Simulation summary

At the optB86b-vdW level, BaMn2Si2 (I4/mmm) shows a magnetic moment of 0.00 μ_B/atom.
According to vdW-DF-C09, InAuNi₄ (C2/m, No. 12) (in the Pd₄AuIn lattice) has a magnetic moment of 0.19 μ_B/atom.
According to r2SCAN meta-GGA, V4Fe7RhSi4 (P-43m) (remark: doubtful) has a magnetic moment of 0.28 μ_B/atom.
According to DFT (PBEsol), Cu₄MnS₅ (I4̄, No. 82) (ε_biax = +2% in the (001) plane, all other strains zero) (remark: doubtful: the smearing may have much effect on the result) has a magnetic moment of 0.11 μ_B/atom.
At the PBEsol+SOC level, Fe₂LaMgSb₂ (P3̄m1, No. 164) shows a magnetic moment of 0.59 μ_B/atom.
At the rev-vdW-DF2 level, V3MnSe8 (R-3m) (remark: not the ground state) shows a magnetic moment of 0.40 μ_B/atom.
At the DFT-LDA level, HfTiVS6 (P3m1) (on the lattice of HfTiVSe6) shows a magnetic moment of 0.11 μ_B/atom.
At the r2SCAN meta-GGA level, Cu₃Cr (Pm3̄m, No. 221) (in the CrIr₃ lattice) shows a magnetic moment of 1.11 μ_B/atom.
According to r²SCAN+rVV10, Pt₂VTiSe₈ (P2/m, No. 10) (in the ZrVPt₂Se₈ lattice) has a magnetic moment of 0.10 μ_B/atom.
At the HSE12s level, AlB2-type MnB₂ (remark: not the ground state) shows a magnetic moment of 1.29 μ_B/atom. Measurements on MnB2 (P6/mmm) find a saturation moment per atom of 0.0633 μB (AlB2 type).
At the HSE06 hybrid DFT level, NiFeBaP₂ (F222, No. 22) (remark: doubtful: the cell isn't fully relaxed) shows a magnetic moment of 0.20 μ_B/atom.
According to SOGGA, GaMnCo₂ (P4/mmm, No. 123) (ordered, space group P4/mmm, 67% unlike pairs) (remark: doubtful: the result may owe much to the strain of another method's geometry) has a magnetic moment of 1.03 μ_B/atom. In experiments on GaMnCo2 (Fm-3m), the saturation moment per atom is 1.02 μB.